HSE06@PBE run on hexagonal BiGaO3 [P6_3/mmc], P = 3 GPa finished: calculated band gap = 2.4 eV